Computed values

Calculations on Sr₂CdPAs (space group Cmc2₁) with SevenNet-0 (machine-learned potential) yield a heat of formation of -0.94 eV/atom. With DFT (LDA), we obtain for a sheet of CoSeBr (space group C2/m) (1 layer) (remark: doubtful: it includes the strain energy of another functional's geometry) a heat of formation of -0.44 eV/atom. With rVV10, we obtain for As₃Se₂SCl₃ (space group R3) a heat of formation of -0.49 eV/atom. Calculations on Ba₄Hf₂ZrTiS₁₂ (space group I4mm) with vdW-DF-cx (remark: doubtful: it includes the strain energy of another functional's geometry) yield a heat of formation of -2.09 eV/atom. Calculations on Bi₈S₉O₃ (space group P1) with DFT-PBEsol yield a heat of formation of -0.52 eV/atom. Calculations on SnGe₄Si (space group Cm) with r2SCAN+D3(BJ) (remark: doubtful: it includes the strain energy of another functional's geometry) yield a heat of formation of 0.05 eV/atom. With PET-OMAD-S (machine-learned potential), we obtain for Pb2Sn2HgS5 (space group Cm) a heat of formation of -0.43 eV/atom. With PET-OMAD-S (machine-learned potential), we obtain for CaLa₂Zn (space group Immm) a heat of formation of -0.18 eV/atom. With DFT-r2SCAN, we obtain for LaYSc₈Ni₁₀ (space group I4/mmm) a heat of formation of -0.43 eV/atom. With DFT-r2SCAN, we obtain for IrGa4Al (space group I4/mcm) a heat of formation of -0.35 eV/atom. With DFT (LDA), we obtain for Au₄Si (space group C222₁) (remark: doubtful: it includes the strain energy of another functional's geometry) a heat of formation of 0.04 eV/atom. With PET-MAD-S 1.6 (machine-learned potential), we obtain for Ga₂BN₃ (space group Amm2) (remark: doubtful: it includes the strain energy of another functional's geometry) a heat of formation of -0.59 eV/atom. Calculations on CuRu₂PtZn (space group C2/c) with DFT-HSE06 yield a heat of formation of 0.07 eV/atom. Calculations on Au₈AgZn₆ (space group R-3) with DFT-HSE06 (remark: doubtful: it includes the strain energy of another functional's geometry) yield a heat of formation of -0.14 eV/atom. With r2SCAN+rVV10, we obtain for Co₃PtNi₃ (space group P6₃/m) (remark: doubtful: it includes the strain energy of another functional's geometry) a heat of formation of -0.04 eV/atom. With r2SCAN+rVV10, we obtain for Au₄CuGa (space group Cmmm) a heat of formation of -0.08 eV/atom. With N12, we obtain for Ti₂Br₃ClI₂ (space group Pm) (remark: doubtful: it includes the strain energy of another functional's geometry) a heat of formation of -1.11 eV/atom. Calculations on a sheet of Sn₄GeS₅Se₅ (space group Cm) (1 layer) with r2SCAN+rVV10 yield a heat of formation of -0.37 eV/atom. With DFT-r2SCAN, we obtain for HfCo6Ga5 (space group Cmmm) a heat of formation of -0.26 eV/atom. Calculations on tantalum dioxide (TaO₂) (space group I4₁/a) with DFT-HSE06 (remark: doubtful: it includes the strain energy of another functional's geometry) yield a heat of formation of -2.73 eV/atom. Calculations on Nb₂Ru₃Al (space group P4/mmm) with optB86b-vdW (remark: doubtful: it includes the strain energy of another functional's geometry) yield a heat of formation of -0.41 eV/atom. With DFT-PBEsol, we obtain for Na₂TlAs (space group P2₁/m) a heat of formation of -0.28 eV/atom. With DFT-PBEsol, we obtain for cadmium metagermanate perovskite (space group Pnma) a heat of formation of -1.45 eV/atom. With DFT (LDA), we obtain for a sheet of copper(II) bromide (CuBr₂) (space group C2/m) (1 layer) (remark: doubtful: it includes the strain energy of another functional's geometry) a heat of formation of -0.50 eV/atom. Calculations on Fe₇Pt₆Pd (space group P4/mmm) with DFT-r2SCAN (remark: doubtful: it includes the strain energy of another functional's geometry) yield a heat of formation of -0.30 eV/atom. Calculations on a sheet of Sn₂Se₃Te (space group Pmn2₁) (1 layer) with r2SCAN+D3(BJ) yield a heat of formation of -0.27 eV/atom. Calculations on NaLiMn₃Te₄ (space group Cm) with DFT-PBEsol yield a heat of formation of -0.19 eV/atom. Calculations on MgSc2Hf (space group P4/mmm) with SevenNet-0 (machine-learned potential) yield a heat of formation of 0.00 eV/atom. With DFT-PBEsol, we obtain for MgRuO4 (space group P2/c) a heat of formation of -1.52 eV/atom. With SevenNet-0 (machine-learned potential), we obtain for potassium phosphide (K₃P) (space group P6₃/mmc) a heat of formation of -0.25 eV/atom. With DFT-PBEsol, we obtain for TiTa₅NiPt (space group Pmm2) a heat of formation of -0.31 eV/atom. Calculations on Nb2IrRh (space group P4/mmm) with SevenNet-l3i5 (machine-learned potential) yield a heat of formation of -0.45 eV/atom.